| formula | case | theory | remark | overall permeation barrier along the optimal minimum-energy path (MEP) through the glass, referenced to the isolated gas species [eV] | diffusion energy barrier ΔE_diff (top of the easiest pathway through the glass, with the lowest-energy site as zero) [eV] |
|---|---|---|---|---|---|
| Si40C44H60 model of a-SiC:H at 42 at% H | one CO2 molecule, closest guest–host pair C···H at 2.00 Å, in one cell's bottleneck centred 1.48 Å from the nearest atom of the glass without the guest | PBE0-D3(BJ) on r2SCAN+rVV10 geometries | not checked against measurements; the glass is a bond-switching model; for the intact gas, which may also react with the glass | 0.78 | 1.09 |